Computed values

crystal, space group, system, theory, average outward relaxation of the first-neighbor shell around the defect [angstrom], maximum atomic displacement in the host lattice [angstrom]
NbTaN₂, "P6̄m2, no. 187", "Va_Ta× defect, 32 atoms/cell", DFT-PBE, 0.078, 0.144
W2NiCuAl4, P4/mmm, "neutral Ni-on-Cu antisite, 32-atom cell", DFT-PBEsol, -0.006, 0.019
Al₇P₄As₃, "R3m, no. 160", "Va_P× defect (site 2 of 4), 42 atoms/cell", DFT-PBE, -0.210, 0.491
Ga3P2As, P3m1, "neutral P-on-Ga antisite (next to 3 As and 1 P), 24-atom cell", DFT-PBEsol, 0.009, 0.080
NbAlMg₂O₆, "R3, no. 146", "Va_O× defect (site 2 of 2), 40 atoms/cell", DFT (LDA), 0.004, 0.077
Pt₃PdS₄, "Fmmm, no. 69", "Pd_Pt× defect (site 2 of 2), 24 atoms/cell", DFT-r2SCAN, 0.010, 0.011
AlGa₂As₃, "P3m1, no. 156", "Al_Ga× defect (site 2 of 2), 24 atoms/cell", DFT-PBE, -0.008, 0.008
B20 NiSi, P213, "neutral Ni vacancy, 32-atom cell", DFT-PBEsol, -0.077, 0.140
Cu₃Pd, "P4/mmm, no. 123", "Pd_Cu× defect (site 2 of 2), 32-atom supercell at -2% (001) epitaxial strain", DFT-PBEsol, 0.031, 0.063
SiGe, "Cm, no. 8", "Ge_Si× defect (next to 3 Ge and 1 Si), -2% equibiaxial strain in (112̄0) ∥ cubic {110}, supercell size: 32 atoms", DFT-PBEsol, 0.036, 0.042
GaInS₂, "P3̄m1, no. 164", "Ga_In× defect, 32-atom supercell at +0.75% (0001) epitaxial strain", PBE+D3(BJ), -0.135, 0.150
NbHf₂TiO₈, "Pmmm, no. 47", "Ti_Hf× defect (site 1 of 2), 36 atoms/cell", DFT (LDA), -0.087, 0.160